Calculated properties

At the LDA level, a neutral Ag-site vacancy (V_{Ag}) (site 4 of 5) in Au5Ag7 (space group Pmm2) (cell size N_atoms = 36) shows a density of states N(E) averaged over approximately E_F ± 0.4 eV of 0.276 states/eV per atom. At the r²SCAN level, the (100) surface of Rb2AgNbSe4 (space group Fddd) (4.5 Å film) shows a work function φ of 3.57 eV. At the r2SCAN+D3(BJ)-ATM level, ordered TaMo0.5W0.5SiC3 (space group Cm) shows a cell volume per atom of 12.3 A^3/atom. According to vdW-DF-C09, Ca3Pd2 (space group P4/mbm) has a density of states N(E) averaged over approximately E_F ± 0.2 eV of 0.393 states/eV per atom. At the PBEsol level, ordered ZnGa1.5Al1.5 (space group C2/m) shows a density of states N(E) averaged over approximately E_F ± 0.4 eV of 0.344 states/eV per atom. At the HSE06 level, Sc7TiMo2Al6 (space group C2) (remark: doubtful: the average over energy may be far from the value at the Fermi level itself, and can even change the other way) shows a density of states N(E) averaged over approximately E_F ± 0.4 eV of 0.330 states/eV per atom. According to PBEsol, the (11-20) surface of AgCl (space group R3m) (8.4 Å film) has an E_surf of 0.05 J/m². According to r2SCAN+D3(BJ), a sheet of HBiSe2O6 (space group Cc) (2 ML) (remark: doubtful) has an E_vac − E_CBM of 2.39 eV. According to r²SCAN, a (001) film of MgRuO4 (about 10 Å thick (on the ordered crystal's own axes), with Se for the outermost O) has a net spin moment of 0.17 Bohr magnetons per atom. According to HSE06, Cs2SnBr2Cl2I2 (space group Fmmm) has a cell volume per atom of 40.1 A^3/atom. At the r²SCAN level, a neutral Mg-site vacancy (V_{Mg}) in MgB2S4 (space group I4/m) (56 atoms per supercell, pure elements as reference) shows a defect formation energy of 4.73 eV. According to HSE06, As substituting for Te in BeCu2SnTe4 (space group I-4) (1 in 16) (remark: doubtful: it includes the strain energy of another functional's geometry) has a ΔE_sub of 1.05 eV.